vacant O site near the interface of (001)-oriented monoclinic HfO₂ on amorphous SiO₂, 2-coordinated site (all Si) in amorphous SiO₂, 6.2 Å away from interface 2; TASK (remark: one site in one model; a metastable level in HSE06; includes a wider rearrangement of the stack; the same calculation in HSE06 missed its lab check); E_t − E_V (+1/0, m-HfO₂) 2.09 eV